Rb2BiNbO6 (Amm2, No. 38) by r²SCAN -> K0 99 GPa
YZrGe2 (Pmn21, No. 31) by r2SCAN+rVV10 -> K0 107 GPa
TiTa3Si2 (Cmmm, No. 65) by r²SCAN -> K0 208 GPa
Ba8Pt3Bi3 (R3, No. 146) by r2SCAN+rVV10 -> K0 29 GPa
SrPd5Si (P4/mmm, No. 123) by r²SCAN -> K0 119 GPa
Co4Pt5 (I4/mmm, No. 139) by r²SCAN -> K0 224 GPa
MnFeSi2 (Fm-3m, No. 225) by r²SCAN -> K0 262 GPa
MnP-type ZrTe (Pnma) by r2SCAN+rVV10 -> K0 95 GPa
BaCaSn (Pnma, No. 62) by r²SCAN -> K0 30 GPa
Nb2CSe2 (P-3m1, No. 164) by r²SCAN -> K0 52 GPa
Mg7Hg8TcSe8S8 (R3m, No. 160) by r²SCAN -> K0 53 GPa
ScW2Mo (P4/nmm, No. 129) by r²SCAN -> K0 150 GPa
AlTiVO4 (Imma, No. 74) by r²SCAN -> K0 209 GPa
Sr6Te2O13 (P1, No. 1) by r²SCAN -> K0 88 GPa
LiZnSnSbO6 (R3) by r2SCAN+rVV10 -> K0 173 GPa
Sc2Te (P4/nmm) by r²SCAN -> K0 74 GPa
In32GeBi30Te (P-43m, No. 215) by r2SCAN+rVV10 -> K0 39 GPa
CaZrSb2 (Fd-3m, No. 227) by r²SCAN -> K0 60 GPa
HgTe (Pmmn, No. 59) by r2SCAN+rVV10 -> K0 30 GPa [measured: HgTe (F-43m): bulk modulus = 47.59 GPa]
CaAlSbTe (P63mc, No. 186) by r2SCAN+rVV10 -> K0 43 GPa
Zr2Mn3Al9 (Cmcm, No. 63) by r²SCAN -> K0 105 GPa
CaBePF (R-3m, No. 166) by r²SCAN -> K0 86 GPa
CdGaSbTe (R3m) by r2SCAN+rVV10 -> K0 48 GPa
Ta3VAsP3 (Pmm2, No. 25) by PBEsol -> K0 204 GPa